Simulation summary

Ag2HgGeSe3Te (Cm) (pressurized to 1 GPa) was studied in r2SCAN, where its longest distance from Ag to its first shell of neighbours equals 2.788 Å and its change in volume equals -2.406 %. Within r2SCAN, Ca6PtAg (Amm2) (+1.5% uniaxial strain along [010]) is found to have a longest distance from Ag to its first shell of neighbours of 3.329 Å and a mean transverse strain of -0.623 %. Within PBEsol, Y3Au3Ag3Al2Ga (Imm2) (uniaxially strained by +2.4% along [001]) is found to have a longest distance from Ag to its first shell of neighbours of 3.719 Å and a mean transverse strain of -1.016 %. Within r2SCAN, intermetallic Au5Ag (Cmmm) (uniaxially strained by +1% along [010]) is found to have a longest distance from Ag to its first shell of neighbours of 2.932 Å and a mean transverse strain of -0.420 %. Within r2SCAN, intermetallic Au3Ag2 (C2/m) (pressurized to 8 GPa) is found to have a longest distance from Ag to its first shell of neighbours of 2.869 Å and a change in volume of -5.094 %. Within r2SCAN, intermetallic TiAg (Pmma) (biaxially strained by -2.4% in the (010) plane) is found to have a longest distance from Ag to its first shell of neighbours of 2.995 Å and a strain normal to the (010) plane of 3.086 %. Within HSE06, Ag2Ga2S3Te (C2) (-0.75% biaxial strain in the (010) plane) is found to have a longest distance from Ag to its first shell of neighbours of 2.776 Å and a strain normal to the (010) plane of 1.002 %. Within r2SCAN, intermetallic NiAg5 (Cmmm) (biaxially strained by +1.5% in the (001) plane) is found to have a longest distance from Ag to its first shell of neighbours of 3.004 Å and a strain normal to the (001) plane of -2.316 %. Within r2SCAN, intermetallic CaAg2 (Imma) is found to have a longest distance from Ag to its first shell of neighbours of 3.436 Å. Within r2SCAN, intermetallic Zr2Co2Ag (Immm) (biaxially strained by +0.75% in the (001) plane) is found to have a longest distance from Ag to its first shell of neighbours of 2.657 Å and a strain normal to the (001) plane of -0.783 %. Within r2SCAN, AgSn2Te3 (Immm) (+1% uniaxial strain along [010]) is found to have a longest distance from Ag to its first shell of neighbours of 3.109 Å and a mean transverse strain of -0.199 %. AgPS (Pnma) (pressurized to 1.5 GPa) was studied in HSE06, where its longest distance from Ag to its first shell of neighbours equals 2.592 Å and its change in volume equals -2.483 %.